Calculated properties

r2SCAN+rVV10 run on SnGeOF2 (C2/m, monoclinic) finished: E_form = -1.93 eV atom⁻¹